reduced-density amorphous InGaZnO4 (ρ = 4.75 g cm⁻³), Zn atom (bonded to 4 O; 3.90 Å from the defect) at interstitial H (charge -1; as a hydroxyl; nearest metals Ga at 2.5 Å, Zn at 2.7 Å, In at 2.8 Å, In at 3.1 Å and In at 3.1 Å) by HSE06 on r²SCAN geometries (remark: such values missed their lab check; a learned potential made the glass; metals trap two of the electrons, and in HSE06 such forms are almost never as stable as charge +1; includes a lasting rearrangement of the glass) => quadrupole coupling C_Q of ⁶⁷Zn 41.6 MHz
amorphous In-Zn oxide (In:Zn = 1:5), Zn atom (bonded to 4 O; 3.06 Å from the defect) at an O vacancy holding two H (charge +2; as one H on metal and a hydroxyl; the missing O was bonded to 1 In and 3 Zn; nearest metals Zn at 1.9 Å, Zn at 2.2 Å, In at 2.3 Å, Zn at 2.8 Å and Zn at 3.1 Å) by HSE06 on r²SCAN geometries (remark: such values missed their lab check; a learned potential made the glass) => quadrupole coupling C_Q of ⁶⁷Zn 18.9 MHz